CdSnPAs (space group I212121) by N12 -> polycrystalline shear modulus in the Voigt-Reuss-Hill approximation 29.10 GPa, Hill-averaged Young's modulus 75.06 GPa, Poisson's ratio (Hill) 0.290, longitudinal sound velocity vl (polycrystalline) 4.300 km/s, polycrystalline transverse sound velocity 2.340 km/s, Debye temperature ΘD from the average sound velocity 261.2 K
NbW2Mo (space group Fm-3m) by PET-MAD-S 1.6 (machine-learned potential) -> polycrystalline shear modulus in the Voigt-Reuss-Hill approximation 78.89 GPa, Hill-averaged Young's modulus 207.7 GPa, elastic tensor component C11 303.4 GPa, elastic tensor component C12 131.3 GPa, elastic tensor component C44 74.45 GPa, Poisson's ratio (Hill) 0.317
Ga4PAs3 (space group I-42m) by PET-OMAD-S (machine-learned potential) -> polycrystalline shear modulus in the Voigt-Reuss-Hill approximation 38.69 GPa, Hill-averaged Young's modulus 97.36 GPa, elastic tensor component C11 101.3 GPa, elastic tensor component C12 50.18 GPa, elastic tensor component C13 49.85 GPa, elastic tensor component C33 101.4 GPa
CoPtCu (space group P4/nmm) by MACE-MPA-0 (machine-learned potential) -> polycrystalline shear modulus in the Voigt-Reuss-Hill approximation 84.18 GPa, Hill-averaged Young's modulus 219.9 GPa, elastic tensor component C11 349.2 GPa, elastic tensor component C12 83.84 GPa, elastic tensor component C13 154.0 GPa, elastic tensor component C33 230.3 GPa
Hg4Mg2SeTe5 (space group Cm) by DFT (PBEsol) -> polycrystalline shear modulus in the Voigt-Reuss-Hill approximation 13.16 GPa, Hill-averaged Young's modulus 35.64 GPa, maximum zone-centre vibrational frequency of the computational cell 255.2 cm-1, Poisson's ratio (Hill) 0.354, longitudinal sound velocity vl (polycrystalline) 2.976 km/s, polycrystalline transverse sound velocity 1.414 km/s
Mn3CdN (space group Pm-3m) by PET-OMat-S (machine-learned potential) (remark: not the ground state) -> polycrystalline shear modulus in the Voigt-Reuss-Hill approximation 30.77 GPa, Hill-averaged Young's modulus 84.44 GPa, elastic tensor component C11 135.3 GPa, elastic tensor component C12 97.55 GPa, elastic tensor component C44 42.65 GPa, Poisson's ratio (Hill) 0.372
WS2O (space group P6/mmm) by PET-MAD-S 1.6 (machine-learned potential) -> polycrystalline shear modulus in the Voigt-Reuss-Hill approximation 66.51 GPa, Hill-averaged Young's modulus 165.3 GPa, elastic tensor component C11 199.8 GPa, elastic tensor component C12 56.09 GPa, elastic tensor component C13 18.04 GPa, elastic tensor component C33 410.0 GPa
NaGaSe2O8 (space group C2/m) by MACE-MPA-0 (machine-learned potential) -> polycrystalline shear modulus in the Voigt-Reuss-Hill approximation 22.41 GPa, Hill-averaged Young's modulus 55.42 GPa, Poisson's ratio (Hill) 0.237, longitudinal sound velocity vl (polycrystalline) 4.240 km/s, polycrystalline transverse sound velocity 2.490 km/s, Debye temperature ΘD from the average sound velocity 337.0 K
Ga5P3Sb2 (space group R3m) by DFT (PBEsol) -> polycrystalline shear modulus in the Voigt-Reuss-Hill approximation 38.07 GPa, Hill-averaged Young's modulus 95.88 GPa, elastic tensor component C11 119.7 GPa, elastic tensor component C12 43.32 GPa, elastic tensor component C13 32.91 GPa, elastic tensor component C33 140.3 GPa
TiW2CN2 (space group P3m1) by PET-OMat-S (machine-learned potential) -> polycrystalline shear modulus in the Voigt-Reuss-Hill approximation 189.4 GPa, Hill-averaged Young's modulus 473.4 GPa, elastic tensor component C11 585.6 GPa, elastic tensor component C12 180.6 GPa, elastic tensor component C13 155.8 GPa, elastic tensor component C33 683.9 GPa
InAl2P2Sb (space group Cm) by PET-OMat-S (machine-learned potential) -> polycrystalline shear modulus in the Voigt-Reuss-Hill approximation 31.12 GPa, Hill-averaged Young's modulus 79.26 GPa, maximum zone-centre vibrational frequency of the computational cell 400.3 cm-1, Poisson's ratio (Hill) 0.273, Vickers hardness predicted by an empirical model 4.700 GPa, longitudinal sound velocity vl (polycrystalline) 5.099 km/s
Sr3CaZn2 (space group P4/mmm) by SevenNet-0 (machine-learned potential) -> polycrystalline shear modulus in the Voigt-Reuss-Hill approximation 9.01 GPa, Hill-averaged Young's modulus 23.21 GPa, elastic tensor component C11 33.98 GPa, elastic tensor component C12 10.54 GPa, elastic tensor component C13 13.58 GPa, elastic tensor component C33 22.90 GPa